Simulation summary

DFT (r2SCAN) run on amorphous 3:1:1 indium-gallium-zinc oxide, Zn atom (with a share of the trapped electrons; neighbours O at 1.98, 2.02 and 2.06 Å; nearest metal In at 2.55 Å; 1.66 Å from the defect) at an O vacancy holding one H (charge -1; as H on metal; the missing O was bonded to 2 In and 2 Zn; nearest metals Zn at 1.7 Å, In at 1.9 Å, Zn at 2.2 Å, In at 2.4 Å and Zn at 3.3 Å) (remark: not checked against measurements; a learned potential made the glass; it may ionize in a larger cell; metals trap two of the electrons, and in HSE06 such forms are almost never as stable as charge +1; without the cell's charged background, about 0.2 eV higher per unit of positive charge; with the core hole its sign may differ) finished: initial-state Zn 1s core-level binding energy shift relative to the Zn average in the defect-free film = 0.61 eV, initial-state Zn 1s core-level binding energy shift relative to the same atom in the defect-free structure = 0.38 eV
DFT (r2SCAN) run on amorphous 1:1:4 indium-gallium-zinc oxide, Zn atom (bonded to 4 O; to 5 O without the defect; 2.28 Å from the defect) at an O vacancy (charge +2; the missing O was bonded to 1 In, 1 Ga and 2 Zn; nearest metals Zn at 2.1 Å, Zn at 2.3 Å, Ga at 2.3 Å, In at 2.6 Å and Ga at 2.9 Å) (remark: not checked against measurements; a learned potential made the glass; without the cell's charged background, about 0.2 eV higher per unit of positive charge; with the core hole its sign may differ) finished: initial-state Zn 1s core-level binding energy shift relative to the Zn average in the defect-free film = 0.51 eV, initial-state Zn 1s core-level binding energy shift relative to the same atom in the defect-free structure = 0.40 eV
DFT (r2SCAN) run on amorphous In-Zn oxide (In:Zn = 1:5), Zn atom (bonded to 4 O; 3.30 Å from the defect) at interstitial H (charge +1; as a hydroxyl; nearest metals Zn at 2.3 Å, Zn at 2.4 Å, Zn at 2.8 Å, Zn at 2.8 Å and Zn at 2.8 Å) (remark: not checked against measurements; a learned potential made the glass; without the cell's charged background, about 0.2 eV higher per unit of positive charge; with the core hole its sign may differ) finished: initial-state Zn 1s core-level binding energy shift relative to the Zn average in the defect-free film = 0.28 eV, initial-state Zn 1s core-level binding energy shift relative to the same atom in the defect-free structure = 0.09 eV
DFT (r2SCAN) run on amorphous In-Zn oxide (In:Zn = 5:1), Zn atom (neighbours O at 1.90, 1.97, 2.00 and 2.11 Å; nearest metal In at 3.00 Å), defect-free, quenched sample 6 (remark: not checked against measurements; a learned potential made the glass) finished: initial-state Zn 1s core-level binding energy shift relative to the Zn average in the defect-free film = -0.08 eV
DFT (r2SCAN) run on amorphous Ga-Zn oxide (Ga:Zn = 1:5), Zn atom (bonded to 4 O; 3.87 Å from the defect) at an O vacancy (charge 0; the missing O was bonded to 4 Zn; nearest metals Zn at 1.5 Å, Zn at 1.7 Å, Zn at 2.4 Å, Zn at 2.9 Å and Zn at 3.0 Å) (remark: not checked against measurements; a learned potential made the glass; includes a lasting rearrangement of the glass; with the core hole its sign may differ) finished: initial-state Zn 1s core-level binding energy shift relative to the Zn average in the defect-free film = 0.40 eV, initial-state Zn 1s core-level binding energy shift relative to the same atom in the defect-free structure = 0.10 eV
DFT (r2SCAN) run on amorphous 1:1:2 indium-gallium-zinc oxide, Zn atom (bonded to 4 O; 3.30 Å from the defect) at an O vacancy with one H 4.3 Å away (charge -1; as H on metal; the missing O was bonded to 2 In and 2 Zn; the metals nearest to the vacant site are In at 1.7 Å, Zn at 1.9 Å, Zn at 2.0 Å, Zn at 2.6 Å and Zn at 3.3 Å) (remark: not checked against measurements; a learned potential made the glass; it may ionize in a larger cell; metals trap two of the electrons, and in HSE06 such forms are almost never as stable as charge +1; includes a lasting rearrangement of the glass; without the cell's charged background, about 0.2 eV higher per unit of positive charge; with the core hole its sign may differ) finished: initial-state Zn 1s core-level binding energy shift relative to the Zn average in the defect-free film = 0.14 eV, initial-state Zn 1s core-level binding energy shift relative to the same atom in the defect-free structure = -0.22 eV
DFT (r2SCAN) run on amorphous gallium zinc oxide with an atomic Ga:Zn ratio of 2:1, Zn atom (bonded to 4 O; 3.92 Å from the defect) at interstitial H (charge -1; as a hydroxyl; nearest metals Zn at 2.3 Å, Ga at 2.5 Å, Ga at 3.1 Å, Zn at 3.4 Å and Ga at 3.4 Å) (remark: not checked against measurements; a learned potential made the glass; metals trap two of the electrons; without the cell's charged background, about 0.2 eV higher per unit of positive charge; with the core hole its sign may differ) finished: initial-state Zn 1s core-level binding energy shift relative to the Zn average in the defect-free film = -0.80 eV, initial-state Zn 1s core-level binding energy shift relative to the same atom in the defect-free structure = 0.07 eV
DFT (r2SCAN) run on amorphous In-Ga-Zn oxide (In:Ga:Zn = 1:3:6), Zn atom (bonded to 4 O; 3.15 Å from the defect) at an O vacancy (charge 0; the missing O was bonded to 4 Zn; nearest metals Zn at 1.6 Å, Zn at 1.8 Å, Zn at 1.8 Å, Zn at 2.9 Å and Zn at 3.1 Å) (remark: not checked against measurements; a learned potential made the glass; with the core hole its sign may differ) finished: initial-state Zn 1s core-level binding energy shift relative to the Zn average in the defect-free film = 0.10 eV, initial-state Zn 1s core-level binding energy shift relative to the same atom in the defect-free structure = -0.19 eV
DFT (r2SCAN) run on amorphous In-Zn oxide (In:Zn = 2:1), Zn atom (bonded to 4 O; 3.87 Å from the defect) at an O vacancy (charge 0; the missing O was bonded to 3 In and 1 Zn; nearest metals Zn at 1.8 Å, In at 1.8 Å, In at 2.5 Å, In at 2.7 Å and Zn at 3.8 Å) (remark: not checked against measurements; a learned potential made the glass; with the core hole its sign may differ) finished: initial-state Zn 1s core-level binding energy shift relative to the Zn average in the defect-free film = -0.30 eV, initial-state Zn 1s core-level binding energy shift relative to the same atom in the defect-free structure = -0.07 eV
DFT (r2SCAN) run on amorphous 2:1:2 indium-gallium-zinc oxide, Zn atom (bonded to 4 O; 3.48 Å from the defect) at an O vacancy (charge +2; the missing O was bonded to 2 In and 1 Zn; nearest metals In at 1.7 Å, In at 2.4 Å, Zn at 2.8 Å, Ga at 3.1 Å and Zn at 3.5 Å) (remark: not checked against measurements; a learned potential made the glass; without the cell's charged background, about 0.2 eV higher per unit of positive charge; with the core hole its sign may differ) finished: initial-state Zn 1s core-level binding energy shift relative to the Zn average in the defect-free film = 0.16 eV, initial-state Zn 1s core-level binding energy shift relative to the same atom in the defect-free structure = 0.49 eV
DFT (r2SCAN) run on amorphous gallium zinc oxide with an atomic Ga:Zn ratio of 5:1, Zn atom (bonded to 4 O; 3.66 Å from the defect) at an O vacancy holding one H (charge -1; as H on metal; the missing O was bonded to 3 Ga and 1 Zn; nearest metals Ga at 1.6 Å, Ga at 1.7 Å, Ga at 2.3 Å, Zn at 2.6 Å and Ga at 3.4 Å) (remark: not checked against measurements; a learned potential made the glass; metals trap two of the electrons; without the cell's charged background, about 0.2 eV higher per unit of positive charge; with the core hole its sign may differ) finished: initial-state Zn 1s core-level binding energy shift relative to the Zn average in the defect-free film = 0.17 eV, initial-state Zn 1s core-level binding energy shift relative to the same atom in the defect-free structure = 0.09 eV
DFT (r2SCAN) run on amorphous 1:4:1 indium-gallium-zinc oxide, Zn atom (with a share of the trapped electrons; neighbours O at 1.96 and 2.06 Å; H at 2.23 Å; nearest metal Ga at 2.41 Å; 1.56 Å from the defect) at an O vacancy holding one H (charge -1; as H on metal; the missing O was bonded to 2 Ga and 1 Zn; nearest metals Zn at 1.6 Å, Ga at 1.7 Å, Ga at 1.9 Å, Ga at 3.2 Å and Ga at 3.2 Å) (remark: not checked against measurements; a learned potential made the glass; metals trap two of the electrons, and in HSE06 such forms are almost never as stable as charge +1; without the cell's charged background, about 0.2 eV higher per unit of positive charge; with the core hole its sign may differ) finished: initial-state Zn 1s core-level binding energy shift relative to the Zn average in the defect-free film = 0.97 eV, initial-state Zn 1s core-level binding energy shift relative to the same atom in the defect-free structure = 0.72 eV